DFT results

We ran PET-MAD-S 1.6 (machine-learned potential) on InGaBAs₃ (space group Cm, #8) and found that its volume is 20.9 Å³/atom.
When MgZn₃STe₃ (space group Pmm2, #25) is calculated with SCAN (remark: doubtful: it includes the strain energy of another functional's geometry), the energy of mixing from Mg4STe3 and Zn4STe3 in the Pmm2 structure is -20.78 meV/atom.